Compound & System & Method & Remark & Mean energy of the majority-spin W d level in the conduction band (above the valence band edge) [eV] & Bottom of the majority-spin W d level in the conduction band (above the valence band edge) [eV] & Top of the majority-spin W d level in the conduction band (above the valence band edge) [eV] & Filling of the majority-spin W d level in the conduction band [%] & Share on W of the majority-spin W d level in the conduction band [%] \\
\hline
W-doped Zn₂SnO₄ (P₄₁₂₂), 12.5% W_Sn, 1.5×10²¹ cm⁻³ & periodic dopants in the neutral charge state, lattice vectors of the r2SCAN-relaxed undoped host, spin-orbit effects omitted & HSE06 on r²SCAN geometries & not checked against measurements & 5.14 & 4.96 & 5.20 & 0.0 & 73 \\